MACE-MPA-0 (machine-learned potential) predicts that HfTaAl [Ima2, #46] (remark: doubtful: it relaxed to a cell whose proportions differ from the given one's by over 8%) has a bulk modulus of 145 GPa.

vdW-DF-cx gives K2Be2PAs [P-6m2] a cell volume per atom of 21.5 Å³ per atom.

MACE-MPA-0 (machine-learned potential) gives CaSnO3 [R-3] a frequency of the lowest Γ-point optical mode (negative values denote imaginary frequencies) of 142.6 cm⁻¹.

DFT-r2SCAN predicts that K2MnCl4Br2 [I4/mmm, #139] has a magnetic moment of 0.33 μ_B/atom.